Computed values

Crystal; Space group; Functional; Remark; Result; measured
CdHg4Te5; I-4m2; DFT-HSE06; -; "calculated least direct gap 0.23 eV; calculated band gap with spin-orbit coupling 0.00 eV"; Hg0.8Cd0.2Te (alloy, F-43m): band gap 0.16 eV (298 K, optical absorption)
anti-K2NiF4-type Ca4Sb2O; -; DFT-HSE06; -; "calculated least direct gap 1.86 eV; calculated band gap with spin-orbit coupling 1.37 eV; density 3.89 g/cm³; energy above competing phases -66 meV/atom"; -
VGaF6; R-3; HSEsol; -; "calculated least direct gap 3.59 eV; calculated band gap with spin-orbit coupling 3.53 eV; density 3.99 g/cm³"; -
TiZr2O6; Pbcn; DFT-HSE06; -; calculated least direct gap 5.22 eV; -
Sr4PI5; C2/m; DFT-HSE06; -; "calculated least direct gap 2.79 eV; calculated band gap with spin-orbit coupling 2.74 eV"; -
CsCl-type TlI; Pm-3m; DFT-HSE06; -; "calculated least direct gap 2.57 eV; calculated band gap with spin-orbit coupling 1.27 eV"; TlI (Cmcm): band gap 2.8 eV, band gap 2.79 eV
DySeF; Pnma; HSE06+D3; 4f levels left out; "calculated least direct gap 4.20 eV; calculated band gap with spin-orbit coupling 3.70 eV"; -
perovskite InBiO3; Pna21; DFT-HSE06; -; "calculated least direct gap 4.37 eV; calculated band gap with spin-orbit coupling 3.83 eV; density 8.71 g/cm³; energy above competing phases 44 meV/atom"; -